Formula; Space group; Case; Theory; Remark; Result
Ir; Fm-3m; step along [001] on the (110) surface, unreconstructed, one layer high, from the vicinal (320) surface with terraces 6.8 Å wide, mean over the Ir atoms with 11 neighbours within 3.25 Å; PBEsol; -; "outward displacement from the bulk position normal to the vicinal surface 0.04 Å; mean signed deviation of bond lengths from their bulk values -0.6 %; occupied d-band center relative to the Fermi level -3.71 eV"
WSi2; -; step along [1-11] on the (110) surface, C11b structure, unreconstructed, one layer high, from the vicinal (4 3 -1) surface with terraces 13.7 Å wide, second lowest-energy edge termination in PBEsol at midway chemical potentials, whose least coordinated atom is Si with 5 neighbours, with 1 more Si atom per period than the crystal and its terraces would have, mean over the W atoms with 8 neighbours within 3.13 Å; PBEsol; -; "outward displacement from the bulk position normal to the vicinal surface -0.14 Å; mean signed deviation of bond lengths from their bulk values -1.4 %; occupied d-band center relative to the Fermi level -2.41 eV"
InAs (indium arsenide); F-43m, no. 216; (100) slab, slab thickness 18.3 Å, surface cell 1×1, ions relaxed, plane spacing d = 1.53 Å at the cut, as-cut terminations In and As, In side, In atom nearest the vacuum; r2SCAN; "the clean faces are a reconstruction, which may need heat to form; may depend on the slab's thickness"; "outward displacement from the ideal bulk position -0.17 Å; in-plane displacement from the bulk position 1.13 Å; q_Bader 0.46 e; minimum In-As distance 2.767 Å"
C (carbon); Fd-3m, no. 227; (310) slab, slab thickness 18.0 Å, relaxed 1×1 cell, cleavage through a plane with its atoms apportioned to both sides, C depth 0.28 Å below the outermost atom; r2SCAN; -; "outward displacement from the ideal bulk position -0.07 Å; in-plane displacement from the bulk position 0.58 Å; q_Bader -0.04 e; nearest-neighbor C-C distance 1.411 Å"
BaZrO₃ (barium zirconate); Pm-3m, no. 221; (110) slab, cubic perovskite structure, 17.8 Å slab, relaxed in the 1×1 cell, a cut that shares one atomic plane's atoms between the two sides, with O outermost on both sides, for the O atom 0.95 Å below the outermost atom; r2SCAN; -; "outward displacement from the ideal bulk position 0.08 Å; in-plane displacement from the bulk position 0.19 Å; q_Bader -1.41 e; minimum O-Zr distance 2.141 Å"
Co (cobalt); P6₃/mmc, no. 194; step along [-12-10] (that of faces tilted towards (0001)) on the (10-11) surface, one-layer step derived from non-reconstructed vicinal (20-23), 10.0 Å terraces capped by a narrowly spaced plane pair, energetically preferred edge termination at the PBEsol level, its lowest-coordination site being Co with 7 nearest neighbors, results for the Co atom having 7 neighbors inside a 2.92 Å radius; PBEsol; -; "outward displacement from the bulk position normal to the vicinal surface -0.10 Å; mean signed deviation of bond lengths from their bulk values -1.9 %; occupied d-band center relative to the Fermi level -2.03 eV; local magnetic moment 1.83 μB"
CrSi2; P6222; (0001) surface, C40 structure, 18.9 Å slab, relaxed in the 1×1 cell, cut between atomic planes 2.10 Å apart, with Cr and Si outermost on both sides, for the Cr atom 2.18 Å below the outermost atom; r2SCAN; -; "outward displacement from the ideal bulk position 0.00 Å; in-plane displacement from the bulk position 0.00 Å; q_Bader 0.38 e; minimum Cr-Si distance 2.453 Å; local magnetic moment 0.02 μB"
TiN; Fm-3m; open step along [11-2] on the Ti-ended (111) surface, unreconstructed, one layer high, from the vicinal (7 11 9) surface with terraces 13.4 Å wide, second lowest-energy edge termination in PBEsol at midway chemical potentials, whose least coordinated atom is Ti with 2 neighbours, stoichiometric, for the Ti atom with 5 neighbours within 2.53 Å; PBEsol; -; "outward displacement from the bulk position normal to the vicinal surface -0.04 Å; mean signed deviation of bond lengths from their bulk values -0.6 %; occupied d-band center relative to the Fermi level -3.20 eV"
Pt (platinum); Fm-3m, no. 225; step along [011] on the (100) surface, vicinal (3 -1 1), 4.2 Å terraces, step height 1 ML, no reconstruction, Pt site with CN = 7 for r_cut = 3.32 Å; PBEsol; -; "outward displacement from the bulk position normal to the vicinal surface -0.17 Å; mean signed deviation of bond lengths from their bulk values -2.5 %; occupied d-band center relative to the Fermi level -2.66 eV"